reaction cyclo[C(CH2CH3)CH(O)CHCHCHCH]* → PhEt* + O* on Ru(10-11), PhEt: ethylbenzene
functional: RPBE//rev-vdW-DF2
energy barrier for the surface reaction from the adsorbed initial state: 0.31 eV